[PBEsol ΔSCF on r2SCAN geometries] corundum (Al₂O₃), Hf_Al, charge -1, atom: O with 3 Al at 1.85 to 1.99 Å and 1 Hf at 2.22 Å, 2.2 Å from the defect (remark: such values missed their lab check): O 1s binding energy shift with respect to the pristine bulk = -0.50 eV
[optB88-vdW//rev-vdW-DF2] Rh(CH₂CHCH₂)₂(CH₂CHCH) on Si-terminated MnP-type RhSi(011), axes b < a < c (remark: the same calculation in rev-vdW-DF2 missed its lab check): formation energy referenced to solid Rh and gas-phase CH₄ and H₂ = 7.91 eV
[r2SCAN+SOC] PbTaSe₂ (space group No. 187), r2SCAN-optimized geometry (remark: the lattice has imaginary phonons at 295 K in one or more functionals): ρλ along the a axis at constant λ = 16.1 ×10⁻¹⁶ Ω m², resistivity–mean free path product for transport along c, constant-λ approximation = 50.4 ×10⁻¹⁶ Ω m², resistivity scaling figure of merit ρλ (constant-λ approximation, from orientation-averaged σ) = 20.9 ×10⁻¹⁶ Ω m²
[optB88-vdW//rev-vdW-DF2] Ta(NH₂)I* → Ta(HI)(NH)* on the N-terminated ε-TaN(101̄1) surface (remark: the same calculation in rev-vdW-DF2 missed its lab check): forward barrier Ea,fwd, referenced to the adsorbed reactant = 2.44 eV
[transition-state theory on r2SCAN+rVV10] a-Si₃N₄ surface bearing 4.3 NH₂ groups and 4.3 NH groups per nm², reaction N-H* + Hf(OiPr)4 → N-Hf(OiPr)3* + iPrOH (Hf(OiPr)4 = tetraisopropoxohafnium), 2.33 nm² slab cell, gas phase at 10 Pa (remark: this method missed its lab check on sticking probabilities; its edge-sharing tetrahedra may be unusually reactive; one patch of a glass that a learned potential made; the slab has a lower form): Arrhenius Ea of the reaction from the adsorbed state at 250 °C = 0.78 eV, log10 of the pre-exponential factor for the reaction from the adsorbed state in s⁻¹ at 250 °C = 13.4, log10[k(250 °C)/s⁻¹] for the adsorbed precursor state reacting = 5.8, log10(k_rev/s⁻¹) at 250 °C = 12.6, log10 of the reactive uptake coefficient at 250 °C = 0.0
[RPBE] Al_Cu substitutional defect at the (101) symmetric [010]-tilt grain boundary in θ-CuAl₂, 0.92 nm² per antisite atom (remark: not checked against measurements; a lower structure of the clean boundary exists): E_seg(free surface) − E_seg(interface) per antisite atom in the Rice-Wang model, with E_seg negative if bound and the most stable site on either fracture surface = -0.42 eV
[RPBE//rev-vdW-DF2] the reaction MoH2(Cp)* → MoH(Cp)* + H* on Mo(111): forward barrier Ea,fwd, referenced to the adsorbed reactant = 0.14 eV
[r2SCAN ΔSCF] amorphous 10:1:1 indium-gallium-zinc oxide, In atom (neighbours O at 2.08, 2.14, 2.26 and 2.26 Å; H at 1.76 Å; nearest metal In at 3.26 Å; 1.76 Å from the defect) at interstitial H (charge -1; as H on metal; nearest metals In at 1.8 Å, In at 2.1 Å, Ga at 2.9 Å, In at 3.6 Å and In at 3.7 Å) (remark: not checked against measurements; a learned potential made the glass; usually not the lowest form at this charge; without the cell's charged background, about 0.2 eV higher per unit of positive charge): In 3d binding energy relative to the average for indium in the defect-free film = 0.18 eV
[rev-vdW-DF2] Bi_Se defect in a free-standing InSe monolayer (remark: a lower bound, as the guest's own compounds aren't counted; not checked against measurements): defect formation energy in the neutral charge state, In-rich limit, elemental solid Bi reference = 1.31 eV, defect formation energy in the neutral charge state, Se-rich limit, elemental solid Bi reference = 2.20 eV
[transition-state theory on r2SCAN+rVV10] a-HfO₂ (6.7 OH/nm²), (3-aminopropyl)triethoxysilane adsorbed, 1.19 nm² slab cell, gas phase at 10 Pa (remark: not checked against measurements; one patch of a glass that a learned potential made): log₁₀ of the equilibrium fractional surface coverage of the undissociated molecule at 250 °C, reactions excluded = 0.0
[PBE0-D3(BJ)//ωB97X-D3(BJ)] the gas-phase dissociative ionization e⁻ + Au(CO) → Au⁺ + CO + 2 e⁻ (remark: not checked against measurements): thermodynamic threshold energy at 0 K = 10.04 eV
[a collision-limit estimate on ωB97M(2)//PBE0-D3(BJ)] gas-phase reaction Zr(NMe2)3(Me-amd) → Zr(NMe2)3 + Me-amd, Me-amd: N,N'-dimethylacetamidinato (remark: not checked against measurements): upper-bound log10 k(p→∞) at 200 °C, with k in s⁻¹ = -30.2, upper-bound log10 k(p→∞) at 300 °C, with k in s⁻¹ = -21.5, upper-bound log10 k(p→∞) at 400 °C, with k in s⁻¹ = -15.3
[transition-state theory on rev-vdW-DF2//r2SCAN+rVV10] bare Cu(111) slab, reaction HfCp(NMe2)3 → Hf(C5H5)(NMe2)2* + NMe2* (HfCp(NMe2)3 = (cyclopentadienyl)tris(dimethylamido)hafnium), 0.88 nm² slab cell, gas phase at 10 Pa (remark: this method missed its lab check on sticking probabilities; crowded by its periodic images): log10[k(250 °C)/s⁻¹] for the adsorbed precursor state reacting = 6.1
[PBEsol (partly with r2SCAN force constants) + T-matrix and Boltzmann transport] BN (space group F-43m), As on B's site, charge +1, 1 unpaired electron, no free-carrier scattering, 1e20 defects/cm³ (remark: the same calculation in r2SCAN missed its lab check on dopants that give free carriers; the defect's scattering is probably a little low; leaves out scattering by the defect's spin or reorientation; from a small supercell, whose images affect the defect strongly): κ_lat at room temperature with boundary scattering (L = 20 nm) = 54.9 W/mK, κ_lat at room temperature with boundary scattering (L = 100 nm) = 124 W/mK, κ_lat at room temperature with boundary scattering (L = 1000 nm) = 200 W/mK
[ωB97M-V/SMD//B3LYP-D4 with 12 explicit outer waters and a learned potential's vibrations] aqueous conversion of [Hf(NH2O)(OH)3(H2O)2] (pentagonal bipyramidal, singlet, ligand bound by 1 O on N and 1 amine N) to [Hf(NH2OH)(OH)4(H2O)] (octahedral, singlet, ligand bound by 1 O on N, protonated at amine N), balanced by liquid water; ligand, in any protonation state: hydroxylamine (remark: not checked against measurements; unsure by about 10 kJ/mol): standard Gibbs energy change (ΔG°, 25 °C) = 35.0 kJ mol⁻¹
[unimolecular rate theory on CCSD(T)//PBE0-D3(BJ)] gaseous CH3CCCCH, p = 10 Pa, p(N₂) = 100 Pa (remark: the same calculation in ωB97M-V missed its lab check on main-group rates; faster routes may be missing): log10 of the upper-bound overall first-order rate of one-step unimolecular decomposition in s⁻¹ at 100 °C = -35.1, log10 of the upper-bound overall first-order rate of one-step unimolecular decomposition in s⁻¹ at 200 °C = -24.1, log10 of the upper-bound overall first-order rate of one-step unimolecular decomposition in s⁻¹ at 300 °C = -16.8, log10 of the upper-bound overall first-order rate of one-step unimolecular decomposition in s⁻¹ at 400 °C = -11.8, T(k_tot,upper = 0.01 s⁻¹) for one-step unimolecular decomposition = 740 °C